{"compound": "underdense amorphous InGaZnO₄ of density 5.24 g/cm³", "system": "Zn atom (bonded to 3 O and 1 H; to 4 O without the defect; 1.89 Å from the defect) at an O vacancy holding one H (charge +1; as H on metal; the missing O was bonded to 1 In, 2 Ga and 1 Zn; nearest metals Ga at 2.0 Å, Ga at 2.0 Å, Zn at 2.1 Å, In at 2.4 Å and Zn at 3.7 Å)", "method": "LAK on r²SCAN geometries", "remark": "such values missed their lab check; a learned potential made the glass; the structure isn't a minimum in HSE06", "quadrupole coupling C_Q of ⁶⁷Zn [MHz]": -33.7}